Simulation summary

formula	space group	case	theory	remark	result
MgPb2I6	#12	+1.5% [010] uniaxial strain	rVV10	-	lowest optical phonon frequency at Γ (imaginary shown as negative) 13.38 1/cm
CoAu5	#65	-	HSE06 hybrid DFT	not the ground state	lowest optical phonon frequency at Γ (imaginary shown as negative) 52.03 1/cm
ordered Na0.5Li0.5BeAs	#164	-	MACE-MPA-0 (machine-learned potential)	-	lowest optical phonon frequency at Γ (imaginary shown as negative) 85.77 1/cm
MoRu4Al3	P4/mmm	-	PET-OMat-S (machine-learned potential)	-	lowest optical phonon frequency at Γ (imaginary shown as negative) 141.2 1/cm
RhIn2	Cmc21	-	MACE-MPA-0 (machine-learned potential)	-	lowest optical phonon frequency at Γ (imaginary shown as negative) 34.54 1/cm
ordered Sn0.125Ge0.875	#115	-	r2SCAN meta-GGA	-	lowest optical phonon frequency at Γ (imaginary shown as negative) 57.69 1/cm
Ti4ZnAlN2	#187	-	PET-OMat-S (machine-learned potential)	-	lowest optical phonon frequency at Γ (imaginary shown as negative) 87.31 1/cm
Cu2CaSiSe4	#121	-	LC-ωPBE	-	lowest optical phonon frequency at Γ (imaginary shown as negative) 42.42 1/cm
Lu2CuO4	Cmce	-	MACE-MPA-0 (machine-learned potential)	-	lowest optical phonon frequency at Γ (imaginary shown as negative) -179.3 1/cm
Sr2NiI6	#12	-	r2SCAN+rVV10	-	lowest optical phonon frequency at Γ (imaginary shown as negative) -34.30 1/cm
InSiCN	#156	-	PET-OMat-S (machine-learned potential)	-	lowest optical phonon frequency at Γ (imaginary shown as negative) 166.8 1/cm; lattice thermal conductivity (κxx + κyy + κzz)/3 at room temperature 109.9 W/m-K; in-plane (⊥ c) lattice thermal conductivity at room temperature 115.7 W/m-K; lattice thermal conductivity κL along c at room temperature 98.22 W/m-K; average lattice thermal conductivity of the isotopically pure crystal at room temperature 113.1 W/m-K
Pb5C4Ge	#119	under biaxial strain of +1% in the (001) plane	PET-OMat-S (machine-learned potential)	-	lowest optical phonon frequency at Γ (imaginary shown as negative) 37.83 1/cm
delafossite copper indium oxide	#166	+1.5% [11-20] uniaxial strain	HISS	-	lowest optical phonon frequency at Γ (imaginary shown as negative) 128.2 1/cm
Ca2In2S5	#164	-	vdW-DF2	-	lowest optical phonon frequency at Γ (imaginary shown as negative) 30.39 1/cm
Cu2ZrSTe2	C2/m	-	r2SCAN meta-GGA	-	lowest optical phonon frequency at Γ (imaginary shown as negative) 40.91 1/cm; lattice thermal conductivity (κxx + κyy + κzz)/3 at room temperature 2.935 W/m-K; average lattice thermal conductivity of the isotopically pure crystal at room temperature 2.952 W/m-K
Nb2ZnC	#194	-	DFT (PBEsol)	-	lowest optical phonon frequency at Γ (imaginary shown as negative) 69.19 1/cm